compound, symmetry, system, theory, remark, result
La-doped zinc-blende Ga0.75Sc0.25N (2.08% of cations replaced), -, "0 GPa, Ga35Sc12LaN48 quasirandom supercell, single configuration", DFT-r2SCAN, not checked against measurements, lattice parameter a 4.615 angstrom
amorphous In-Ga-Zn oxide (In:Ga:Zn = 5:1:6), -, "O atom (neighbours Zn at 2.12 Å (which has 4 O), In at 2.13 Å (5 O), In at 2.16 Å (5 O), Zn at 2.17 Å (5 O); 2.27 Å from the defect) at an O vacancy (charge +2; the missing O was bonded to 1 In and 3 Zn; nearest metals Zn at 2.0 Å, In at 2.3 Å, Zn at 2.4 Å, Zn at 2.5 Å and In at 3.6 Å)", HSE06 ΔSCF on r2SCAN geometries, "not checked against measurements; a learned potential made the glass; without the cell's charged background, about 0.2 eV higher per unit of positive charge", O 1s core-level shift (CLS) from the mean O binding energy in the pristine film 0.30 eV
amorphous Ga-Zn oxide (Ga:Zn = 2:1), -, "Ga atom (neighbours O at 1.86, 1.88, 1.95 and 2.02 Å; H at 1.74 Å; nearest metal Ga at 2.86 Å; 1.63 Å from the defect) at an O vacancy holding two H (charge +2; as one H on metal and a hydroxyl; the missing O was bonded to 3 Ga; nearest metals Ga at 1.6 Å, Ga at 2.0 Å, Ga at 2.7 Å, Ga at 3.4 Å and Ga at 3.4 Å)", HSE06 ΔSCF on r2SCAN geometries, "not checked against measurements; a learned potential made the glass; includes a lasting rearrangement of the glass; without the cell's charged background, about 0.2 eV higher per unit of positive charge", Ga 2p core-level shift (CLS) from the mean Ga binding energy in the pristine film 0.50 eV
reaction CH2C(O)CCO* + O* → CHC(O)CCO* + OH* on the Ir(211) surface, -, -, r2SCAN+rVV10//rev-vdW-DF2, the same calculation in rev-vdW-DF2 missed its lab check, Ea relative to separately adsorbed reactants 1.76 eV
an extra Ca atom in amorphous sp²-bonded BN, -, "charge +2, Fermi level at mid-gap, mean over cells' lowest sites", r2SCAN+rVV10 on r2SCAN geometries, not checked against measurements; the glass is a bond-switching model; the glass settled further in some cells, solution energy referenced to bulk Ca -1.87 eV; insertion energy relative to an isolated Ca atom -4.11 eV
one excess Ru atom in hydrogenated a-Si with 10% H, -, "defect charge +2, EF at mid-gap, mean over cells (lowest-energy site in each)", HSE06 on r2SCAN geometries, not checked against measurements; a learned potential made the glass; an electronic state is unsure; charge or spin leaves the guest in some cells; the glass settled further in some cells, insertion energy relative to an isolated Ru atom -4.79 eV
HfCl4 on hydroxylated w-ZnO(0001) with 5.6 bridge-bonded OH per nm², -, "molecular adsorbate, areal density 0.92 nm⁻²", RPA@PBEsol//r2SCAN+rVV10, not checked against measurements; the slab has an unscreened polarization field; a bond of the surface opens, Ead (negative values indicate attraction to the surface) -3.55 eV
(0001)-oriented wurtzite AlN between short-circuited titanium-terminated TiN(111) electrodes, -, "tFE = 16 cation layers, TiN (rock salt) strained to the FE, abrupt interfaces, single domain", PBEsol with a finer k-mesh on r2SCAN+rVV10 geometries, the same calculation in r2SCAN+rVV10 missed its lab check; sensitive to spin; includes any change in the interface's bonding, change in the interfacial barrier EC − EF on ferroelectric switching (P away from minus toward the electrode) -0.28 eV
the second transition state in the aqueous oxidation of the Si-Ge bond of SiH3-GeH3 (a cluster model of SiGe) by H2O2, -, "3 further explicit waters, etchant at 1 mol/L, multistep oxidation; at this point: Ge-O forms, Si-Ge breaks, O-O breaks and H transfer", ωB97M-V/SMD//B3LYP-D4, -, Si-Ge Wiberg bond order (bond to the leaving group) 0.72; charge of the central Si in Knizia's intrinsic atomic orbital scheme 0.68 e; IAO-derived partial atomic charge on the Ge being displaced 0.15 e
amorphous SiO2, -, "one CO2 molecule, at one cell's lowest site, centred 3.04 Å from the nearest atom of the undisturbed glass, closest contact O to O 3.04 Å", PBE0-D3(BJ) on r2SCAN+rVV10 geometries, not checked against measurements; a learned potential made the glass, "incorporation energy E_inc (free-gas reference, negative means bound) -0.52 eV"
one W-for-Si substitution 6.1 Å deep in CoSi2(111) with Si termination, -, -, rev-vdW-DF2, this method missed its lab check on pure metals; the thin clean slab is slightly more stable with its upper planes slid, energy to replace one silicon atom with tungsten using the elemental solids as reservoirs 0.83 eV
vanadium diphosphide (VP2), "C2/m, monoclinic", -, rev-vdW-DF2, -, volume per atom 13.7 Å^3/atom
InGaZnO4 in the amorphous state, -, "O atom (bonded to 1 In and 2 Ga; 2.37 Å from the defect) at an O vacancy holding two H (charge +2; as one H on metal and a hydroxyl; the missing O was bonded to 2 In and 1 Ga; nearest metals Ga at 1.8 Å, In at 2.1 Å, In at 3.0 Å, Ga at 3.7 Å and Ga at 3.7 Å)", DFT-r2SCAN, "not checked against measurements; a learned potential made the glass; without the cell's charged background, about 0.2 eV higher per unit of positive charge; with the core hole its sign may differ", "initial-state O 1s core-level binding energy shift relative to the O average in the defect-free film 0.44 eV; ΔEB(O 1s, initial state) with respect to the same site in the defect-free cell 0.44 eV"
TiC, Fm-3m, Si migration by the interstitial mechanism, DFT-r2SCAN, not checked against measurements, "activation energy for migration in three dimensions 2.79 eV; transition-state solution energy of Si, highest saddle, vs. elemental bulk Si 8.00 eV"
ordered Ge0.25Si0.75, "P-4m2, tetragonal", "Na_Ge, ordered alloy", DD-RSH-CAM, this charge state isn't settled, dNN(Na–Si) at q = -2 2.73 angstrom; displacement of Na from the lattice site in charge state -2 1.02 angstrom
substitutional Mn on Ni sites at the (011) twin boundary of MnP-type NiSi, -, one impurity atom per 0.66 nm², DFT-PBEsol, not checked against measurements, "Rice-Wang strengthening energy per solute atom (positive = strengthening, negative = embrittling), solute in its most stable site on either fracture surface 0.45 eV"